Simulation summary

Ag2CdSiSe2S2 [Pc, #7]
functional: MS-PBEl
remark: doubtful: it includes the strain energy of another functional's geometry
enthalpy of mixing ΔH_mix from the Pmn21 end members Ag2CdSiS4 and Ag2CdSiSe4: 1.817 meV per atom